Calculated properties

| crystal | symmetry | system | functional | electronic DOS in a window of about ±0.4 eV centered on the Fermi energy [states/eV per atom] |
|---|---|---|---|---|
| Sc5BiTe4 | Immm | neutral Sc vacancy (site 3 of 3), 30-atom cell | LDA | 0.670 |
| CaZnGe | P31m | neutral Ca antisite on the Ge site (3-fold site), 27 atoms per supercell | PBEsol | 0.312 |